First-principles data

compound, symmetry, case, method, remark, result
amorphous InGaZnO4 (cooled at 3 K/ps), -, "Ga atom (neighbours O at 1.80, 1.81, 1.85, 2.14 and 2.23 Å; nearest metal Ga at 3.05 Å; 2.61 Å from the defect) at interstitial H (charge +1; as a hydroxyl; nearest metals Ga at 2.3 Å, Ga at 2.6 Å, In at 2.8 Å, In at 3.1 Å and In at 3.1 Å)", HSE06 on r²SCAN geometries, such values missed their lab check; a learned potential made the glass, gallium-71 quadrupolar coupling C_Q 34.4 MHz; asymmetry parameter of the nuclear quadrupole interaction 0.49
B at the symmetric (10-12)[1-210] tilt GB in Ru (hcp), -, "interstitial, 5.84 solute atoms per nm²", r²SCAN + Landauer transport, this method missed its lab check on pure metals' clean boundaries; the solute changed the boundary's structure; may not be converged, "Δγ_GB (specific resistance change from the clean GB) 0.018 fΩ m²; specific resistance 0.562 fΩ m²; ⟨R⟩, average electron reflection probability 49.5 %; Landauer conductance per unit area 0.8802 ×10¹⁵ S/m²"
amorphous In-Ga-Zn-O (In:Ga:Zn = 2:1:3), -, "O atom (neighbours Zn at 1.94 Å (which has 3 O), Zn at 2.02 Å (4 O), Zn at 2.16 Å (5 O), In at 2.24 Å (6 O); 2.77 Å from the defect) at interstitial H (charge 0; as H on metal; nearest metals Zn at 1.7 Å, Zn at 1.7 Å, Zn at 2.6 Å, Zn at 2.8 Å and Zn at 3.1 Å)", HSE06 on r²SCAN geometries, a learned potential made the glass; this form is never the stable one in HSE06, s contribution to the local spin moment in the PAW sphere 0.002 electrons; p-electron spin moment of the atom within its PAW sphere 0.111 electrons
adsorbate-free amorphous Al2O3, -, "reaction Al* + Hhfac(g) → Al(hfac)* + H* (on O) at a top Al atom (originally bonded to 3 O), 1.11 nm² cell", r²SCAN+rVV10, not checked against measurements; one patch of a glass that a learned potential made, energy of reaction for ligand uptake -3.15 eV
the reaction Rh(C2H4)2Cp(g) + 15/2 HCHO(g) → Rh(s) + 2 C2H4(g) + 15/2 CO(g) + 5 CH4(g), -, -, optB88-vdW//rev-vdW-DF2, "this method missed its lab check, putting depositions too far uphill", reaction energy (electronic) -2.96 eV; Gibbs free energy change at 200 °C for gaseous reactants and products each at 1 bar -7.29 eV; Gibbs free energy change at 300 °C for gaseous reactants and products each at 1 bar -8.14 eV; Gibbs free energy change at 400 °C for gaseous reactants and products each at 1 bar -8.98 eV
anatase polymorph of TiO2 with 1 In and 1 V incorporated substitutionally at Ti sites for every 8 formula units, -, "lowest arrangement found, stress-free, space group Cmm2, the ideal anatase cell's axes a ≤ b", PBEsol on r²SCAN+rVV10 geometries, this method missed its lab check, high-frequency dielectric constant along a 6.76; bb component of the electronic dielectric tensor 6.38; electronic (ion-clamped) permittivity along c 5.79
amorphous HfO2 with 6.7 OH per nm², -, "reaction O-H* + Hf(MeCp)2Me(OMe) → O-Hf(MeCp)2(OMe)* + CH4 (Hf(MeCp)2Me(OMe) = methoxo(methyl)bis(methylcyclopentadienyl)hafnium) at a full inhibitor layer of aniline (bound by aniline + OH* → C6H6N* + H2O; 4.2 per nm²), 1.19 nm² cell", ωB97M-V//r²SCAN+rVV10, "not checked against measurements; a surface atom is drawn up, over an unknown barrier; from a constrained structure, not a true saddle; one patch of a glass that a learned potential made", "apparent barrier (transition state vs. separated reactants) 3.07 eV; energy barrier with respect to the adsorbed state 4.01 eV; TS energy on the inhibited surface relative to that on the uninhibited surface, each at its best site 3.56 eV"
amorphous In-Ga-Zn-O (In:Ga:Zn = 3:1:1), -, "H atom (of a hydroxyl; nearest O at 0.992 and 1.63 Å; its O has In at 2.12 Å (which has 7 O), In at 2.18 Å (6 O)) at interstitial H (charge +1; as a hydroxyl; nearest metals In at 2.4 Å, In at 2.8 Å, Zn at 2.8 Å, In at 2.8 Å and In at 2.9 Å)", HSE06 on r²SCAN geometries, "such values missed their lab check, which had only other elements; a learned potential made the glass", nuclear quadrupole coupling constant C_Q of ²H 0.207 MHz; asymmetry parameter of the nuclear quadrupole interaction 0.01
polar orthorhombic (Pca21) ZrO2 with Ti on 9.38% of the cation sites, -, "stress-free, one quasi-random Zr29Ti3O64 cell", DFT (LDA), not checked against measurements, bulk modulus (Voigt–Reuss–Hill average) 190 GPa; polycrystalline shear modulus in the Hill approximation 104 GPa
gas-phase dissociative electron attachment e⁻ + SiMe2(OEt)2 → SiMe(OEt)2 + CH3⁻, -, -, PBE0-D3(BJ)//ωB97X-D3(BJ), not checked against measurements, thermodynamic threshold energy at 0 K 3.97 eV
antipolar orthorhombic (Pbca) Hf0.5Zr0.5O2 with Y on 6.25% of the cation sites and compensating vacancies on 1.56% of the O sites, -, "clamped to the polar phase's (001) plane at -1% biaxial strain, in its own lowest orientation, one quasi-random Hf15Zr15Y2O63 cell", HSE06 on r²SCAN+rVV10 geometries, not checked against measurements, calculated energy gap (counting any defect levels) 5.03 eV
wurtzite BeO, P6_3mc, "boron incorporated on the beryllium sublattice, in its lowest form at each charge", DFT-HSE06, not checked against measurements, "(+1/-1) charge transition level above the VBM at -1.5% hydrostatic volume change 7.520 eV; (+1/-1) charge transition level above the VBM at +1.5% hydrostatic volume change 7.355 eV; thermodynamic transition level ε(+1/-1) relative to the valence band maximum under -2% biaxial strain in the (001) plane 7.608 eV; thermodynamic transition level ε(+1/-1) relative to the valence band maximum under +2% biaxial strain in the (001) plane 7.136 eV; thermodynamic transition level (+1/-1) relative to the valence band maximum, uniaxial stress along [100] giving -1% strain, energetically preferred orientation 7.442 eV; thermodynamic transition level (+1/-1) relative to the valence band maximum, uniaxial stress along [100] giving +1% strain, energetically preferred orientation 7.362 eV"
2H-WS2, -, cobalt incorporated on the tungsten sublattice, r²SCAN+rVV10 with HSE06 band edges, less sure for a partly filled d or f shell; a charge may not be stable; this method missed its lab check, ε(+/0) − E_v 0.05 eV; E_c − ε(+/0) 1.53 eV; ε(0/-) − E_v 0.73 eV; E_c − ε(0/-) 0.85 eV; ε(-/2-) − E_v 0.96 eV; E_c − ε(-/2-) 0.62 eV
layer of CHC adsorbates on the mixed Sc–Si termination of ScSi(010) (axis convention c < a < b), -, 1.16 nm² cell, rev-vdW-DF2, the surface itself rearranges; at best metastable in rev-vdW-DF2, electron work function at a surface coverage of 9.5 nm⁻² 4.08 eV; mean Bader charge per adsorbate at 9.5 per nm² -1.31 e
hydrogen-free a-SiOC containing 9 at.% carbon (Si42C10O64 cell), -, one NH3 molecule, rev-vdW-DF2 on r²SCAN+rVV10 geometries, "not checked against measurements; the glass is a bond-switching model; for the intact gas, which may also react with the glass; in some cells a lower path may be missing", "gas permeation barrier, taken as the maximum insertion energy along the easiest path through the glass with respect to the free gas (median of 5 supercells) 0.42 eV; median diffusion barrier over 5 cells (highest point on the lowest-barrier path through the glass, relative to the lowest-energy site) 1.66 eV"
Ir, Fm-3m, I trapped at a vacancy, DFT-r2SCAN, "not checked against measurements; the small cell strains the interstitial, raising its energy", log10 of the vacancy-to-host-atom ratio at which half of the iodine is trapped at 100 °C -129.9; log10 of the vacancy-to-host-atom ratio at which half of the iodine is trapped at 400 °C -72.6; log10 of the vacancy-to-host-atom ratio at which half of the iodine is trapped at 800 °C -46.0